Calculated properties

Calculations on a neutral Ti interstitial in Ti2N (space group P-3m1) (27-atom cell, N-rich) with DFT-PBEsol yield a defect formation enthalpy ΔHf of 6.9 eV. Calculations on a neutral Sn vacancy defect (next to 1 Au and 1 Sn) in triclinic Sr3AuSn3 (space group P-1) (28-atom cell, from the pure elements) with MACE-MPA-0 (machine-learned potential) yield a defect formation enthalpy ΔHf of 1.7 eV. With N12, we obtain for a neutral O interstitial in monoclinic LaAu7Zn5 (space group C2) (26-atom cell, from the pure elements) (remark: doubtful: it includes the strain energy of another functional's geometry) a defect formation enthalpy ΔHf of -1.5 eV. With DFT-PBEsol, we obtain for a neutral Sb vacancy in K2LiSb (space group Cmcm) (32-atom cell, from the pure elements) a defect formation enthalpy ΔHf of 2.9 eV. With DFT-r2SCAN, we obtain for a neutral H interstitial in tetragonal Fe2TlS2 (space group I4/mmm) (25-atom cell, from the pure elements) a defect formation enthalpy ΔHf of 1.1 eV. With DFT-r2SCAN, we obtain for a neutral Ga antisite on the Y site in tetragonal Y2IrNi3Ga4 (space group P-4m2) (30-atom cell, from the pure elements) (remark: doubtful: it includes the strain energy of another functional's geometry) a defect formation enthalpy ΔHf of 3.1 eV. Calculations on a neutral Si vacancy (site 3 of 5) in Ge11Si5 (space group Cm) (48-atom cell, Ge-rich) with DFT-PBEsol (remark: doubtful) yield a defect formation enthalpy ΔHf of 2.5 eV. Calculations on a neutral Pt vacancy defect in tetragonal Zr2PtGe2 (space group P4/mbm) (30-atom cell, from the pure elements) with DFT-PBEsol yield a defect formation enthalpy ΔHf of 2.5 eV. With DFT-PBEsol, we obtain for a neutral Si vacancy defect in tetragonal Zr2Cu2GeSiSb2 (space group P-4m2) (32-atom cell, from the pure elements) a defect formation enthalpy ΔHf of 1.7 eV. With DFT-PBEsol, we obtain for a neutral Ge vacancy defect (site 1 of 4) in orthorhombic La2FeGe4 (space group Amm2) (35-atom cell, from the pure elements) a defect formation enthalpy ΔHf of 1.8 eV. With DFT-PBEsol, we obtain for a neutral Mo antisite on the P site in hexagonal MoP (space group P6_3/mmc) (under +1% of biaxial strain in the (0001) plane, 36-atom cell, P-rich) a defect formation enthalpy ΔHf of 6.4 eV. Calculations on a neutral Hf antisite on the Ti site in hexagonal HfTiN2 (space group P6_3/mmc) (32-atom cell, from the pure elements) with PET-OMat-S (machine-learned potential) yield a defect formation enthalpy ΔHf of -0.2 eV. With PET-OMat-S (machine-learned potential), we obtain for a neutral Hf vacancy defect in cubic HfZrMoZn (space group F-43m) (32-atom cell, from the pure elements) a defect formation enthalpy ΔHf of 3.2 eV. Calculations on a neutral Ba interstitial in Ba3Fe2O5Te (space group P4/mmm) (33-atom cell, from the pure elements) with DFT-PBEsol (remark: not the ground state) yield a defect formation enthalpy ΔHf of 2.8 eV. With OFR2, we obtain for a neutral Zr interstitial in YZrP2 (space group R-3m) (28-atom cell, from the pure elements) (remark: doubtful: it includes the strain energy of another functional's geometry) a defect formation enthalpy ΔHf of 4.7 eV. With MS-PBEl, we obtain for a neutral Nb vacancy defect in tetragonal Nb2Pd9Sb (space group P4/mmm) (24-atom cell, from the pure elements) (remark: doubtful: it includes the strain energy of another functional's geometry) a defect formation enthalpy ΔHf of 1.7 eV.